Calculated properties

gaseous Co(acac)3, name: tris(acetylacetonato)cobalt
functional: binary-encounter-Bethe (BEB) theory on G0W0 levels//ωB97X-D3(BJ)
remark: not checked against measurements
total electron-impact ionization cross section at 10 eV: 0.960 Å²
total electron-impact ionization cross section at 12 eV: 2.90 Å²
total electron-impact ionization cross section at 15 eV: 7.34 Å²
total electron-impact ionization cross section at 20 eV: 18.0 Å²
total electron-impact ionization cross section at 30 eV: 34.0 Å²
total electron-impact ionization cross section at 50 eV: 48.4 Å²

gaseous SiMe3(OtBu), name: (tert-butoxy)trimethylsilane
functional: binary-encounter-Bethe (BEB) theory on G0W0 levels//ωB97X-D3(BJ)
remark: not checked against measurements
total electron-impact ionization cross section at 10 eV: 0.0109 Å²
total electron-impact ionization cross section at 12 eV: 0.542 Å²
total electron-impact ionization cross section at 15 eV: 2.81 Å²
total electron-impact ionization cross section at 20 eV: 8.94 Å²
total electron-impact ionization cross section at 30 eV: 17.7 Å²
total electron-impact ionization cross section at 50 eV: 24.8 Å²

gaseous S3, name: trisulfur
functional: binary-encounter-Bethe (BEB) theory on G0W0 levels//ωB97X-D3(BJ)
remark: not checked against measurements
total electron-impact ionization cross section at 10 eV: 0.0466 Å²
total electron-impact ionization cross section at 12 eV: 1.09 Å²
total electron-impact ionization cross section at 15 eV: 2.75 Å²
total electron-impact ionization cross section at 20 eV: 5.55 Å²
total electron-impact ionization cross section at 30 eV: 9.01 Å²
total electron-impact ionization cross section at 50 eV: 11.2 Å²

gaseous ZnEt(OSiMe3), name: ethyl(trimethylsiloxo)zinc
functional: binary-encounter-Bethe (BEB) theory on G0W0 levels//ωB97X-D3(BJ)
remark: not checked against measurements
total electron-impact ionization cross section at 10 eV: 0.0131 Å²
total electron-impact ionization cross section at 12 eV: 0.694 Å²
total electron-impact ionization cross section at 15 eV: 2.95 Å²
total electron-impact ionization cross section at 20 eV: 8.19 Å²
total electron-impact ionization cross section at 30 eV: 15.7 Å²
total electron-impact ionization cross section at 50 eV: 21.9 Å²

gaseous MoSF2, name: difluorosulfidomolybdenum
functional: binary-encounter-Bethe (BEB) theory on G0W0 levels//ωB97X-D3(BJ)
remark: not checked against measurements
total electron-impact ionization cross section at 10 eV: 0.0237 Å²
total electron-impact ionization cross section at 12 eV: 0.372 Å²
total electron-impact ionization cross section at 15 eV: 1.52 Å²
total electron-impact ionization cross section at 20 eV: 3.79 Å²
total electron-impact ionization cross section at 30 eV: 7.04 Å²
total electron-impact ionization cross section at 50 eV: 9.73 Å²

gaseous BMe2(NEt2), name: (diethylamino)dimethylborane
functional: binary-encounter-Bethe (BEB) theory on G0W0 levels//ωB97X-D3(BJ)
remark: not checked against measurements
total electron-impact ionization cross section at 10 eV: 0.130 Å²
total electron-impact ionization cross section at 12 eV: 0.570 Å²
total electron-impact ionization cross section at 15 eV: 2.64 Å²
total electron-impact ionization cross section at 20 eV: 7.86 Å²
total electron-impact ionization cross section at 30 eV: 15.4 Å²
total electron-impact ionization cross section at 50 eV: 21.5 Å²

gaseous InBr3(PMe3), name: tribromo(trimethylphosphine)indium
functional: binary-encounter-Bethe (BEB) theory on G0W0 levels//ωB97X-D3(BJ)
remark: not checked against measurements
total electron-impact ionization cross section at 10 eV: 0.0555 Å²
total electron-impact ionization cross section at 12 eV: 2.33 Å²
total electron-impact ionization cross section at 15 eV: 6.61 Å²
total electron-impact ionization cross section at 20 eV: 13.7 Å²
total electron-impact ionization cross section at 30 eV: 22.8 Å²
total electron-impact ionization cross section at 50 eV: 29.3 Å²

gaseous SnH2Cl, name: chlorodihydridotin
functional: binary-encounter-Bethe (BEB) theory on G0W0 levels//ωB97X-D3(BJ)
remark: not checked against measurements
total electron-impact ionization cross section at 10 eV: 0.142 Å²
total electron-impact ionization cross section at 12 eV: 0.518 Å²
total electron-impact ionization cross section at 15 eV: 2.00 Å²
total electron-impact ionization cross section at 20 eV: 4.33 Å²
total electron-impact ionization cross section at 30 eV: 7.08 Å²
total electron-impact ionization cross section at 50 eV: 8.71 Å²

gaseous AsH2(NH2), name: aminoarsine
functional: binary-encounter-Bethe (BEB) theory on Hartree-Fock orbitals with an ωB97M-V threshold
remark: not checked against measurements
total electron-impact ionization cross section at 10 eV: 0.0120 Å²
total electron-impact ionization cross section at 12 eV: 0.630 Å²
total electron-impact ionization cross section at 15 eV: 1.61 Å²

gaseous IrBr(CO)2, name: bromodicarbonyliridium
functional: binary-encounter-Bethe (BEB) theory on Hartree-Fock orbitals with an ωB97M-V threshold
remark: not checked against measurements
total electron-impact ionization cross section at 10 eV: 0.0766 Å²

gaseous SbCl3(NH3), name: amminetrichloroantimony
functional: binary-encounter-Bethe (BEB) theory on G0W0 levels//ωB97X-D3(BJ)
remark: not checked against measurements
total electron-impact ionization cross section at 10 eV: 0.0181 Å²
total electron-impact ionization cross section at 12 eV: 0.696 Å²
total electron-impact ionization cross section at 15 eV: 3.48 Å²
total electron-impact ionization cross section at 20 eV: 7.96 Å²
total electron-impact ionization cross section at 30 eV: 13.8 Å²
total electron-impact ionization cross section at 50 eV: 18.1 Å²

gaseous V(O)Et3, name: triethyloxovanadium
functional: binary-encounter-Bethe (BEB) theory on Hartree-Fock orbitals with an ωB97M-V threshold
remark: not checked against measurements
total electron-impact ionization cross section at 10 eV: 0.143 Å²
total electron-impact ionization cross section at 12 eV: 0.743 Å²
total electron-impact ionization cross section at 15 eV: 2.25 Å²
total electron-impact ionization cross section at 20 eV: 6.75 Å²
total electron-impact ionization cross section at 30 eV: 13.6 Å²
total electron-impact ionization cross section at 50 eV: 19.6 Å²